First-principles data

With rev-vdW-DF2//r2SCAN+rVV10, we obtain for the reaction AlMe3 → AlMe2* + Me* (dissociative adsorption) on ruthenium (0001) surface with a quarter monolayer of oxygen adsorbed at hcp sites in a (2×2) pattern (1.01 nm² surface cell) (remark: not checked against measurements) a reaction energy from separated reactants to product of -1.98 eV.